triclinic yttrium bismuth oxide Y₂BiO₅ (space group P1̄, no. 2); r²SCAN+rVV10; mass density: 6.74 g/cm^3; E_compound − E_competing phases: 16 meV atom⁻¹; cohesive energy per atom: 6.10 eV atom⁻¹
Al2ZrN3 (space group R3m); DFT-r2SCAN; mass density: 4.64 g/cm^3; cohesive energy per atom: 6.13 eV atom⁻¹; density of states at the Fermi level: 0.064 per eV per atom
monoclinic KFeO(CO₃) (space group P2₁/c, no. 14); r²SCAN+U; mass density: 3.15 g/cm^3
orthorhombic hafnium zirconium nitride HfZr₂N₄ (space group Pnma, no. 62); DFT-r2SCAN; mass density: 8.05 g/cm^3; E_compound − E_competing phases: -7 meV atom⁻¹; cohesive energy per atom: 7.11 eV atom⁻¹
monoclinic barium gold indium oxide BaAuInO₄ (space group C2/c, no. 15); DFT-r2SCAN; mass density: 7.60 g/cm^3; E_compound − E_competing phases: 69 meV atom⁻¹; cohesive energy per atom: 4.37 eV atom⁻¹
Ga2O3 (space group Ia-3); r²SCAN+U; mass density: 6.26 g/cm^3 [measured: Ga2O3 (alpha, R-3c): density 6.44 g/cm³]
triclinic nickel aluminum oxide NiAl₃O₆ (space group P1, no. 1); DFT-r2SCAN; mass density: 4.52 g/cm^3; E_compound − E_competing phases: 42 meV atom⁻¹; cohesive energy per atom: 5.95 eV atom⁻¹
YTi3N5 (space group Pbam); DFT-r2SCAN; mass density: 5.03 g/cm^3; E_compound − E_competing phases: 74 meV atom⁻¹; cohesive energy per atom: 6.39 eV atom⁻¹
cubic La-Mo-Al compound LaMo₂Al₂₀ (space group Fd3̄m, no. 227); DFT-r2SCAN; mass density: 3.74 g/cm^3; E_compound − E_competing phases: 19 meV atom⁻¹; cohesive energy per atom: 3.99 eV atom⁻¹; density of states at the Fermi level: 0.45 per eV per atom
NiAlSb (space group R-3m); r²SCAN+rVV10; mass density: 6.54 g/cm^3; E_compound − E_competing phases: 143 meV atom⁻¹; cohesive energy per atom: 4.12 eV atom⁻¹; density of states at the Fermi level: 0.40 per eV per atom
tetragonal aluminum tin oxide Al₂Sn₂O₅ (space group I4/mmm, no. 139); r²SCAN+rVV10; mass density: 4.85 g/cm^3; E_compound − E_competing phases: 170 meV atom⁻¹; cohesive energy per atom: 5.54 eV atom⁻¹
CaCo2P2 (space group P-3m1); DFT-r2SCAN; mass density: 4.69 g/cm^3; E_compound − E_competing phases: 95 meV atom⁻¹; cohesive energy per atom: 4.42 eV atom⁻¹; density of states at the Fermi level: 0.68 per eV per atom
orthorhombic Li₃MgNiCrMo₂O₈ (space group C222, no. 21); r²SCAN+U; mass density: 5.21 g/cm^3
orthorhombic lanthanum palladium sulfide La₂Pd₂S₅ (space group Cmcm, no. 63); r²SCAN+rVV10; mass density: 5.41 g/cm^3; E_compound − E_competing phases: 41 meV atom⁻¹; cohesive energy per atom: 5.22 eV atom⁻¹
trigonal manganese chromium telluride Mn₃CrTe₆ (space group P3̄1c, no. 163); DFT-r2SCAN; mass density: 6.19 g/cm^3; E_compound − E_competing phases: 27 meV atom⁻¹; cohesive energy per atom: 3.14 eV atom⁻¹; density of states at the Fermi level: 0.38 per eV per atom
orthorhombic phosphoric anhydride (P₂O₅) (space group Pmn2₁, no. 31); r²SCAN+rVV10; mass density: 2.44 g/cm^3; E_compound − E_competing phases: 73 meV atom⁻¹; cohesive energy per atom: 5.14 eV atom⁻¹ [measured: P4O10 (H-form, R3c): density 2.3 g/cm³; P4O10 (phase not stated): cohesive energy 1612.8 kcal/mol (crystalline, atomization enthalpy at 298 K, thermochemical enthalpies)]
triclinic Cu-In-Al-Bi compound Cu₃InAlBi₃ (space group P1̄, no. 2); r²SCAN+rVV10; mass density: 8.76 g/cm^3; E_compound − E_competing phases: 37 meV atom⁻¹; cohesive energy per atom: 3.38 eV atom⁻¹; density of states at the Fermi level: 0.27 per eV per atom
rhombohedral CuIn₂Ge₂N₅ (space group R3̄m, no. 166); DFT-r2SCAN; mass density: 6.77 g/cm^3; E_compound − E_competing phases: 192 meV atom⁻¹; cohesive energy per atom: 3.96 eV atom⁻¹; density of states at the Fermi level: 0.05 per eV per atom
hexagonal cobalt monotelluride (CoTe) (space group P6₃/mmc, no. 194); r²SCAN+rVV10; mass density: 8.45 g/cm^3; cohesive energy per atom: 3.81 eV atom⁻¹; density of states at the Fermi level: 0.307 per eV per atom [measured: density 8.77 g/cm³ (B8)]
Th2Mo2O7 (space group Fd-3m); r²SCAN+U; mass density: 8.46 g/cm^3; E_compound − E_competing phases: 95 meV atom⁻¹
tetragonal strontium zinc oxide SrZnO (space group P4/nmm, no. 129); DFT-r2SCAN; mass density: 5.70 g/cm^3; E_compound − E_competing phases: 53 meV atom⁻¹; cohesive energy per atom: 3.98 eV atom⁻¹; density of states at the Fermi level: 0.10 per eV per atom
orthorhombic CuAuSeO₄ (space group Imma, no. 74); r²SCAN+rVV10; mass density: 7.89 g/cm^3; E_compound − E_competing phases: 224 meV atom⁻¹; cohesive energy per atom: 3.56 eV atom⁻¹; density of states at the Fermi level: 0.06 per eV per atom
rhombohedral silver iron molybdenum oxide Ag₄Fe₂Mo₃O₁₄ (space group R3m, no. 160); r²SCAN+U; mass density: 5.40 g/cm^3; E_compound − E_competing phases: 47 meV atom⁻¹
NiAu4S3 (space group Pm); r²SCAN+rVV10; mass density: 10.75 g/cm^3; E_compound − E_competing phases: 43 meV atom⁻¹; cohesive energy per atom: 3.83 eV atom⁻¹; density of states at the Fermi level: 0.17 per eV per atom
monoclinic lead selenide Pb₃Se₄ (space group C2/m, no. 12); r²SCAN+rVV10; mass density: 7.45 g/cm^3; E_compound − E_competing phases: 85 meV atom⁻¹; cohesive energy per atom: 3.36 eV atom⁻¹
hexagonal ruthenium boride Ru₅B₂ (space group P6₃/mmc, no. 194); DFT-r2SCAN; mass density: 10.77 g/cm^3; cohesive energy per atom: 6.39 eV atom⁻¹; density of states at the Fermi level: 0.723 per eV per atom
CsTaTe3 (space group P63mc); HSEsol; mass density: 6.54 g/cm^3; E_compound − E_competing phases: 16 meV atom⁻¹
BaCoPtO4 (space group Pmc21); r²SCAN+U; mass density: 8.41 g/cm^3; E_compound − E_competing phases: 121 meV atom⁻¹
tetragonal BeSiSb₂ (space group I4̄2d, no. 122); r²SCAN+rVV10; mass density: 4.79 g/cm^3; cohesive energy per atom: 3.53 eV atom⁻¹
VWCr2 (space group Cmmm); DFT-r2SCAN; mass density: 10.33 g/cm^3; E_compound − E_competing phases: 157 meV atom⁻¹; cohesive energy per atom: 4.79 eV atom⁻¹; density of states at the Fermi level: 0.67 per eV per atom
hexagonal Mn-Al compound Mn₄Al₉ (space group P6₃/mmc, no. 194); DFT-r2SCAN; mass density: 4.02 g/cm^3; cohesive energy per atom: 3.66 eV atom⁻¹; density of states at the Fermi level: 0.46 per eV per atom
monoclinic La-Mn-Sn-Bi compound LaMn₂SnBi₅ (space group P2₁/m, no. 11); r²SCAN+rVV10; mass density: 9.11 g/cm^3; E_compound − E_competing phases: 39 meV atom⁻¹; cohesive energy per atom: 3.33 eV atom⁻¹; density of states at the Fermi level: 0.43 per eV per atom